{"formula": "Li2NiTi3O8", "sg": "R3", "xc": "r2SCAN meta-GGA", "magnetic moment per atom [μB per atom]": 0.00}